| Crystal | Case | Theory | Remark | ⁶⁷Zn quadrupolar coupling constant C_Q [MHz] | EFG asymmetry parameter η |
|---|---|---|---|---|---|
| amorphous InGaZnO4 of low density (5.53 g/cm³) | Zn atom (bonded to 4 O; 3.34 Å from the defect) at an O vacancy holding one H (charge +1; as H on metal; the missing O was bonded to 1 Ga and 2 Zn; nearest metals Ga at 1.7 Å, Zn at 1.8 Å, Zn at 2.4 Å, Zn at 3.3 Å and Zn at 3.4 Å) | DFT-r2SCAN | such values missed their lab check; a learned potential made the glass | -29.0 | 0.88 |